Calculated properties

GGA-PBE predicts that MgSiO3 in C2/m, no. 12 (+0.75% [010] uniaxial strain) has an electron effective mass m* of 0.42 m_0.
r2SCAN+rVV10 gives ordered Ga0.625Al0.375N in P3m1, no. 156 an electron effective mass m* of 0.23 m_0.
optB86b-vdW gives LaNbO4 in P-4m2, no. 115 (remark: doubtful) an electron effective mass m* of 0.66 m_0.
PBEsol+D3(BJ) gives ordered Cs0.5Rb0.5Au in P4/mmm, no. 123 (remark: doubtful) an electron effective mass m* of 0.26 m_0.